DFT results

the reactant-side complex along the gas-phase abstraction path from IrCl(CO)3 + SiCl3 to Ir(CO)3 + SiCl4 (in the doublet electronic state) was studied in ωB97X-D3(BJ), where its Ir-Cl internuclear distance for the bond broken in going from reactants to products equals 2.34 Å, its Mayer bond order of the Ir–Cl bond broken in the reaction equals 0.77, its Si–Cl distance (bond formed in the reaction) equals 3.33 Å and its Mayer bond order of the Si–Cl bond formed in the reaction equals 0.06.